Co1 Ni1 Pt2 [Cmmm, orthorhombic], (100) biaxial strain, ε = -0.75% / EAM (force field) (remark: not the ground state) / E<sub>strained</sub> − E<sub>unstrained</sub> 1.261 meV atom⁻¹ / average in-plane stress (σ<sub>xx</sub> + σ<sub>yy</sub>)/2 (tensile > 0) -2.106 GPa
SrPtAs [P63/mmc], -1.2% uniaxial strain along [1-100] / PET-OMat-S (machine-learned potential) / E<sub>strained</sub> − E<sub>unstrained</sub> 0.758 meV atom⁻¹ / axial stress under uniaxial loading (tensile positive) -0.816 GPa